orthorhombic ordered In<sub>0.25</sub>Ga<sub>0.25</sub>Al<sub>0.5</sub>Sb (Pmm2, orthorhombic), under 2 GPa | PET-OMAD-S (machine-learned potential) | softest optical mode frequency at q = 0 (negative if unstable): 38.63 cm-1
tetragonal LaRuSi (lanthanum ruthenium silicide) (P4/nmm, tetragonal), -1.5% isotropic strain within the (001) plane | DFT-PBEsol | softest optical mode frequency at q = 0 (negative if unstable): 99.74 cm-1